Crystal; Space group; Case; Functional; Remark; Result
NaSrHfSbO6; F-43m, #216; -; a fit to the RPA's screening (on r2SCAN's bands); -; inverse range of the screening 1.41 Å⁻¹
Y3WO7; C2221; -; r2SCAN; -; volume 13 Å³/atom
LiCN5H2; P21/c, #14; -; DD-r2SCANH; -; excess of the least direct gap over the band gap by DD-r2SCANH 0.00 eV
CrB-type ZrSi; -; isolated Sc solute atom; r2SCAN; -; "heat of solution of Sc -1.74 eV; heat of solution of Sc at saturation -0.01 eV; change of volume by one atom of Sc 0.3 Å³"
Ho2RuIr3; P63/mmc; (10-12) surface; r2SCAN; -; "adsorption energy of O by r2SCAN -1.97 eV; adsorption energy of CO by r2SCAN -3.25 eV; adsorption energy of O less that of CO by r2SCAN 1.28 eV"
ScTi3N4; Cmmm; dilute Mo solute; r2SCAN; -; "heat of solution of Mo 0.10 eV; heat of solution of Mo at saturation 0.17 eV; change of volume by one atom of Mo 0.9 Å³"
Pd2B(010) surface; Pnnm, #58; -; r2SCAN; -; work function 4.5 eV
BiPd2Te2(0001) surface; P63/mmc, #194; -; r2SCAN; -; adsorption energy of whole H2S in r2SCAN -0.08 eV
Au2SbS2; C2/m, #12; -; G₀W₀@r2SCAN (with r2SCAN's spin-orbit coupling added); -; "calculated least direct gap by G0W0 with spin-orbit coupling 1.78 eV; calculated excess of the least direct gap over the band gap by G0W0 with spin-orbit coupling 0.54 eV"
Nd2Zr2O7; Fd-3m, #227; -; HSE06; 4f levels left out; calculated least direct gap 5.17 eV
LaRuGa3; I4mm; -; r2SCAN+rVV10; -; bulk modulus 94 GPa
MoNi8(301) surface; I4/mmm, #139; slab: large; RPBE; -; adsorption energy of O by RPBE -0.596 eV
CdC2O2N2H6I2; P-1, #2; scheme: MBD-FI, parts: chains; HSE06+MBD-FI (on r2SCAN+rVV10's structures); -; binding energy of chains in HSE06+MBD-FI 293 meV/Å
CoMn2O4; I41/amd, #141; -; r2SCAN+U; -; bulk modulus 155 GPa
ordered Mg0.5Cd0.5Te(100) surface; P-4m2, #115; -; r2SCAN+rVV10; -; surface energy 0.4 J/m2
HfSnO4; Cmmm, #65; -; r2SCAN; -; electronic permittivity by r2SCAN 4.18
YAu3Ga2; C2/m; -; r2SCAN; -; "density 11.99 g/cm³; energy above competing phases 7 meV/atom; cohesive energy 3.91 eV/atom; states at Fermi level 0.29 per eV per atom"
Y6CN2; C2/m, #12; -; r2SCAN+rVV10; -; calculated band gap 0.0 eV
NaCl-type DyP; -; -; PBEsol; 4f moments left out; net magnetic moment 0.0 μB/atom
monoclinic Cu2SiS3; Cc; Cd on Si's site; the study of a defect (r2SCAN, against HSE06's band edges); -; defect's formation energy in mid-gap, under the growth that favours it 1.39 eV
ordered Zr0.2Ti0.8C; I4/m, #87; -; r2SCAN; -; bulk modulus 251 GPa
Fe7Ti5O18; P1; -; HSE06; -; calculated least direct gap 1.01 eV
CdInSbTe(01-18) surface; R3m, #160; -; HSE06, as a correction to r2SCAN+rVV10; -; "ionisation energy by HSE06 5.13 eV; electron affinity by HSE06 4.13 eV"
RuCd8Sn7Sb8As8; P1; -; r2SCAN+rVV10; -; "shear modulus 22 GPa; Young's modulus 57 GPa"